DFT results

gas-phase dissociative electron attachment e⁻ + ZrCl2(NMe2) → ZrCl(NMe2)⁻ + Cl; CCSD(T)//ωB97X-D3(BJ) (remark: not checked against measurements); thermochemical onset at 0 K: 4.49 eV
the reaction CH3CH(C)NC(CH3)N* → CH3C(N)N* + CH3CHC* on Co(0001); harmonic transition-state theory on optB88-vdW//rev-vdW-DF2 (remark: the same calculation in rev-vdW-DF2 missed its lab check on barriers); log₁₀ of the forward rate constant k<sub>f</sub> (s⁻¹) at 200 °C: 5.3; log₁₀ of the forward rate constant k<sub>f</sub> (s⁻¹) at 300 °C: 6.7; log₁₀ of the forward rate constant k<sub>f</sub> (s⁻¹) at 400 °C: 7.7; log10(k<sub>rev</sub>/s⁻¹) at 300 °C, per site at unit coverages: 4.6
gaseous SiHI2⁺, singlet, cation of: diiodosilyl radical; ωB97X-D3(BJ); R_Si–H: 1.468 angstrom; central atom–ligand distance d(Si–I): 2.303 angstrom; H–Si–I angle: 119 deg; θ(I–Si–I): 123 deg
ZnSe (F-43m), (110) surface, 18.0 Å slab, relaxed in the 1×1 cell, cut between atomic planes 2.00 Å apart, with Zn and Se outermost on both sides, for the Se atom 2.19 Å below the outermost atom; DFT-r2SCAN; out-of-plane displacement Δz from the bulk site (positive outward): -0.02 angstrom; magnitude of the lateral shift from the unrelaxed bulk position: 0.01 angstrom; Bader effective charge Q: -0.81 e; shortest selenium-zinc distance: 2.396 angstrom
InMe3 adsorbed on GaN(0001), with OH on three in four of the top Ga atoms and H2O on the rest, coverage 0.95 per nm², intact; rev-vdW-DF2//r2SCAN+rVV10 (remark: not checked against measurements; the slab has an unscreened polarization field; the surface is metastable, as it has a lower form; a bond of the surface opens); E<sub>ads</sub> (negative for stable adsorption): -0.72 eV
a regular Si-Si bond near the interface of SiO2 on Si0.75Ge0.25(001) strained to Si, 1.6 Å into the Si0.75Ge0.25 from interface 1, total charge 0, reaction: Si-Si + H2 → Si-H + H-Si; HISS + transition-state theory with a kT/h prefactor (remark: one path at one site in one model; the reactants have a lower arrangement; not checked against measurements); log10 k<sub>f</sub> (k<sub>f</sub> in s⁻¹, ZPE-corrected) at 125 °C: -9.9; log10 k<sub>f</sub> (k<sub>f</sub> in s⁻¹, ZPE-corrected) at 400 °C: -0.3
bare Si(100), with buckled dimers (p(2×2)) versus dried amorphous SiO2, with strained, exposed Si and 1.4 free OH per nm², initial uptake of AsH3 with no inhibitor, under 10 Pa of precursor; transition-state theory on rev-vdW-DF2//r2SCAN+rVV10 (no better than guessing on published processes) (remark: this method missed its lab check on sticking probabilities; first steps on ideal surfaces, not a film's selectivity; one patch of a glass that a learned potential made; the limits are for a further step that takes 1 s or no time; the slab has a lower form; this approach missed its lab check on selectivity); lower limit of the log10 uptake rate ratio (bare Si to dried SiO<sub>2</sub>) at 400 °C: 6.5; lower limit of the log10 uptake rate ratio (bare Si to dried SiO<sub>2</sub>) at 500 °C: 3.8; lower limit of the log10 uptake rate ratio (bare Si to dried SiO<sub>2</sub>) at 600 °C: 1.9; upper bound on the difference in log10 uptake rate at 400 °C (bare Si minus dried SiO<sub>2</sub>): 8.2; upper bound on the difference in log10 uptake rate at 500 °C (bare Si minus dried SiO<sub>2</sub>): 8.6; upper bound on the difference in log10 uptake rate at 600 °C (bare Si minus dried SiO<sub>2</sub>): 9.2
O vacancy holding two H in amorphous In-Ga-Zn oxide (In:Ga:Zn = 1:2:1), 8 potential electron traps sampled, Fermi level at the conduction band bottom; HISS (remark: a learned potential made the glass; not checked against measurements); fraction of sites with stable charge state +2: 62 %; fraction of sites with stable charge state 0: 38 %
Al<sub>3</sub>Ni<sub>5</sub> (Cmmm, #65), nickel-on-aluminum-site plus aluminum monovacancy pair, cell chosen so that a < b; DFT-PBEsol (remark: the same calculation in r2SCAN missed its lab check on diffusion in compounds; a lower path may exist; a lower form of the defect may exist); a-axis diffusion barrier: 2.09 eV; sum of defect formation energy and migration barrier along a, stoichiometric crystal at 300 °C: 4.07 eV; E<sub>m</sub> along b: 2.05 eV; total diffusion barrier along the b axis including defect formation, at stoichiometry and 300 °C: 4.04 eV
c-[CCCH<sub>2</sub>CHCHCHCHCH]* → CH<sub>2</sub>CHCHCHCHCHCC* on Cu(111); RPBE//rev-vdW-DF2 (remark: not checked against measurements); ΔE of reaction with adsorbates at infinite separation: -0.07 eV
Cu<sub>3</sub>Ti (Pmmn, #59), DFT-r2SCAN optimised structure, a<sub>0</sub> < c<sub>0</sub> < b<sub>0</sub>; HSE06 + Boltzmann transport with a constant mean free path (remark: not checked against measurements); [ρ(B) − ρ(0)]/ρ(0) (orbital, B ⊥ J, mean of three axes, Bλ = 100 T nm): 1.9 %; [ρ(B) − ρ(0)]/ρ(0) (orbital, B ⊥ J, mean of three axes, Bλ = 1000 T nm): 33 %; longitudinal orbital MR (three-axis average, field × mean free path = 100 T nm): 1.3 %; longitudinal orbital MR (three-axis average, field × mean free path = 1000 T nm): 16 %
the gas-phase dissociation RhO3 → RhO2 + O; ωB97M-V//ωB97X-D3(BJ) (remark: not checked against measurements; the double hybrid and the other functionals disagree; spin-contaminated); energy required to break the bond at T = 0 K: 2.85 eV
Ge monolayer on Si(001)-(2×1), bare except at the reaction site, reaction SiHCl2* → SiHCl* + Cl* (decomposition of an adsorbed fragment; the group's Cl moves to a surface Ge atom that is three or more bonds from its site, and its Si atom bonds to a surface Ge atom that is two bonds from its site) at the two atoms of one dimer (Ge-SiHCl2 and Ge-H), in-plane supercell area 2.36 nm²; HSE06-D3(BJ)//r2SCAN+rVV10 (remark: not checked against measurements); ΔE<sub>rxn</sub>, product at the best site found: -0.13 eV
Si-terminated tetragonal MoSi<sub>2</sub>(112) with one Mo atom 1.1 Å below the surface replaced by W; RPBE on rescaled rev-vdW-DF2 geometries (remark: the same calculation in rev-vdW-DF2 missed its lab check on pure metals); W_Mo defect formation energy with chemical potentials from solid W and solid Mo: 0.49 eV; segregation energy E<sub>seg</sub> with respect to the same type of site at a depth of 5.0 Å (negative if this site is favoured): 0.02 eV
octafluorocyclobutane adsorbed on AlN(0001), with NH2 on three in four of the top Al atoms and NH3 on the rest, intact molecule, surface coverage 1.00 nm^-2; ωB97M-V//r2SCAN+rVV10 (remark: not checked against measurements; the slab has an unscreened polarization field); E<sub>ads</sub> (negative for stable adsorption): -0.42 eV
metal-insulator-metal structure with Mo(110) electrodes and an amorphous Al<sub>2</sub>O<sub>3</sub> dielectric, model's only Mo atom bonded to ten Mo, one Al and one O in the electrode in a stack; PBEsol on r2SCAN geometries (remark: atoms' shifts narrowly missed their lab check; one small model of the interface; the stack has a lower, rebuilt form); Mo 3d binding-energy shift in the initial-state approximation with respect to the mean peak position in the electrode interior: 0.01 eV